3C-SiC (space group F-43m), C on Si's site next to interstitial H, 3C polytype, charge 0, spin 1/2, about C3v symmetry, nucleus: C with 4 Si at 1.88 to 1.89 Å, 4.37 Å from the atom with the most spin, mean of 3 alike | r²SCAN on HSE06 geometries (remark: in a test radical the isotropic part was over 25% off the all-electron value) | A<sub>iso</sub>(¹³C) 24.1 MHz | ¹³C anisotropic hyperfine parameter b (A∥ = a + 2b) 1.12 MHz
cubic diamond (C), carbon vacancy adjacent to substitutional germanium, charge -1, spin 1/2, about C2h symmetry, nucleus: C with 4 C at 1.53 to 1.55 Å, 2.44 Å from the atom with the most spin, mean of 4 alike | PBEsol on HSE06 geometries (remark: not a gapped ground state in this method) | A<sub>iso</sub>(¹³C) 5.70 MHz | ¹³C anisotropic hyperfine parameter b (A∥ = a + 2b) 1.63 MHz | Voronoi spin population of the atom 0.011 electrons